Computed values

At the r²SCAN+U level, BaLaBiNiO6 [P1] shows an effective mass of electrons of 0.49 m_e.